DFT results

aqueous conversion of [Ti(C4H5O4)(OH)3(H2O)] (distorted octahedral, singlet, ligand bound by 2 carboxyl O, protonated at carboxyl O) to [Ti(C4H4O4)(OH)2(H2O)] (trigonal bipyramidal, singlet, ligand bound by 2 carboxyl O), balanced by liquid water; ligand, in any protonation state: succinate | ωB97M-V/SMD//B3LYP-D4 with no outer waters (remark: not checked against measurements) | standard Gibbs energy change at 25 °C 17.0 kJ/mol
amorphous ternary oxide containing gallium and zinc in a mole ratio of 1 to 1, O atom (bonded to 2 Ga and 1 Zn at 1.82 to 1.93 Å), non-defective cell, melt-quench realization 1 | r2SCAN with semicore states (remark: such values missed their lab check; a learned potential made the glass) | quadrupole coupling C_Q of ¹⁷O 5.46 MHz
amorphous InGaZnO4, O atom (bonded to 1 In, 1 Ga and 2 Zn; 3.28 Å from the defect) at interstitial H (charge -1; as H on metal; nearest metals Zn at 1.7 Å, Ga at 1.9 Å, In at 3.0 Å, In at 3.3 Å and Zn at 3.4 Å) | r2SCAN (remark: not checked against measurements; a learned potential made the glass; usually not the lowest form at this charge; without the cell's charged background, about 0.2 eV higher per unit of positive charge; with the core hole its sign may differ) | initial-state O 1s binding-energy shift (relative to its element's mean in the defect-free film) -0.34 eV | initial-state O 1s binding-energy shift (relative to the same atom without the defect) -0.10 eV
interstitial H near the pseudomorphic Al₀.₂₅Ga₀.₇₅N/GaN(0001) interface, 2.5 Å into the Al0.25Ga0.75N from interface 1, the Ga face, (0001), of GaN against Al0.25Ga0.75N, bonded to 1 N at charge +1, bonded to 3 Ga at charge -1 | HSE06 (remark: one site in one model; one charge is only metastable; this method missed its lab check; includes rebonding) | vertical level above valence band of GaN (charge 0 to +1) 0.08 eV | relaxation energy after the vertical transition (charge 0 to +1) 3.50 eV | mass-weighted displacement ΔQ between the charge states (+1/0) 5.9 amu^½ Å